InGa$_5$N$_6$ in P3m1 (+3% biaxial strain in (0001), no Poisson relaxation) was studied in DFT (PBEsol), where its calculated E$_{gap}$ equals 0.7 eV.